Computed values

formula & space group & case & method & remark & surface energy γ [J/m2] \\
\hline
Mg5Zn & P-6m2 & (11-20) surface, 7.8 Å film & LDA & doubtful: it includes the strain energy of another functional's geometry & 0.85 \\